Formula & Space group & System & Theory & Remark & Result \\
\hline
LaAgSeTe & P21/c & - & PET-OMat-S (machine-learned potential) & - & bulk elastic modulus 47 GPa \\
RhCuZn$_6$ & Pmm2, #25 & neutral Cu monovacancy ($\mathrm{V_{Cu}}$), 32-atom supercell, referenced to the pure elements & r²SCAN & - & defect formation enthalpy ΔH$_f$ 0.62 eV \\
Y$_2$Zn$_4$GaAl$_3$ & P$\bar{4}$m2, #115 & neutral Y self-interstitial ($\mathrm{Y_{i}}$), 30-atom supercell, referenced to the pure elements & optB88-vdW & doubtful: it includes the strain energy of another functional's geometry & defect formation enthalpy ΔH$_f$ 3.91 eV \\
CoNi$_2$ & C2/c, #15 & - & PBEsol & - & D(E) averaged from about 0.2 eV below to about 0.2 eV above E$_F$ 1.097 states/eV per atom; near-E$_F$ spin polarization -71.69 %; arithmetic mean of the Voigt and Reuss shear moduli 118.5 GPa; aggregate Young's modulus Y (VRH) 304.3 GPa; maximum local spin moment 1.727 μ_B; Poisson's ratio ν$_H$ in the Hill approximation 0.284 \\
WMoGe$_4$ (110) & P4/mmm, #123 & film thickness 9.3 Å & vdW-DF3-opt1 & - & work function φ 4.59 eV \\
HgPbO3 & R-3 & - & MACE-MPA-0 (machine-learned potential) & without LO-TO splitting & ω$_{max}$(Γ) 500 cm⁻¹ \\
Ca$_2$Rh$_2$SiGeN$_2$ & P2$_1$/m, #11 & - & r²SCAN & - & D(E) averaged from about 0.4 eV below to about 0.4 eV above E$_F$ 0.192 states/eV per atom \\
SrNi$_4$P$_2$ & - & slab cut parallel to the (001) plane, thickness ≈ 9 Å, indices referred to the ordered cell, Ba substituted for the outermost Sr & PBEsol & - & D(E) averaged from about 0.2 eV below to about 0.2 eV above E$_F$ 0.899 states/eV per atom \\
NaCuMnSe$_2$ & Cm, #8 & - & LDA & - & maximum local spin moment 4.084 μ_B \\
Cu$_2$WO$_5$ & C2/m, #12 & P substituting for O ($\mathrm{P_{O}}$) (4-fold site), 1/20 substitution & r²SCAN & - & net μ$_{spin}$ per cell 3 μ_B; maximum local spin moment 0.651 μ_B \\
CdPSe2S & C2/m & sheet, 1 layer & HSE06+D3 & - & electron effective mass m* 0.22 m₀ \\
Mn3Si & Fm-3m & Pt substituting for Si, 1 in 8 & PBEsol & doubtful & unit-cell parameter a 5.592 Å; mean dopant–neighbour distance over the 8 closest atoms 2.530 Å; ΔV$_{atom}$/V$_{atom}$ 1.515 % \\